With r2SCAN meta-GGA, we obtain for hexagonal Hg1 Mn1 Ni6 in P6̄m2 (at the lattice parameters of MnNi₆Zn) a calculated energy band gap of 0.0 eV.

With HSE06+D3, we obtain for triclinic Br4 C4 S3 in P1̄ ((010) biaxial strain, ε_∥ = +1.5%, ε_⊥ = 0) a calculated energy band gap of 2.8 eV.

With HSE06 hybrid DFT, we obtain for tetragonal Hf3 O10 Sr4 in I4/mmm (biaxially strained by +1% in the (110) plane) a calculated energy band gap of 5.2 eV.

Calculations on monoclinic Co1 Ga8 Ni3 Y4 in Cm with DFT-LDA yield a calculated energy band gap of 0.0 eV.

Calculations on triclinic C₆H₁₄N₄O₄Te₂ in P1̄ with HSE06+D3(BJ) yield a calculated energy band gap of 2.6 eV.

With HSE06 hybrid DFT, we obtain for trigonal O1 Ti6 in P3̄1m (+2% [0001] uniaxial strain, lateral dimensions fixed) a calculated energy band gap of 0.0 eV.

Calculations on rhombohedral ordered Ba₀.₅Sr₀.₅Cd in R3m with HSE06 hybrid DFT yield a calculated energy band gap of 0.0 eV.

Calculations on tetragonal Ca3 N6 W2 in I4/mmm (biaxially strained by +1% in the (001) plane) with MVS yield a calculated energy band gap of 0.0 eV.

Calculations on monoclinic Ca2 N3 P1 Sn1 Ti1 in Pm (biaxially strained by -1.2% in the (001) plane) with HSE06 hybrid DFT yield a calculated energy band gap of 0.7 eV.

Calculations on trigonal Co4 Fe3 Sn2 in P3̄m1 with OFR2 yield a calculated energy band gap of 0.0 eV.

With r2SCAN meta-GGA, we obtain for Mg2Sc2Ta in I4/mmm a calculated energy band gap of 0.0 eV.

Calculations on Ba3Lu2Se6 in I4/mmm with TASK yield a calculated energy band gap of 2.6 eV.

Calculations on cubic Kr in Fm3̄m (biaxially strained by +3% in the (111) plane) with mBEEF yield a calculated energy band gap of 7.8 eV. When unstrained Kr (solid, Fm-3m) is measured, the band gap is 11.7 eV (20 K, optical absorption).

With HSE06 hybrid DFT, we obtain for tetragonal Li5 Ni1 Ti2 in I4/mmm a calculated energy band gap of 0.0 eV.

With HSE06 hybrid DFT, we obtain for MgHg4S5 in P3m1 a calculated energy band gap of 0.7 eV.

With DFT-LDA, we obtain for tetragonal ordered Ge₀.₂₅Si₀.₇₅ in P4̄m2 (at the lattice parameters of SnSi₃) a calculated energy band gap of 0.4 eV.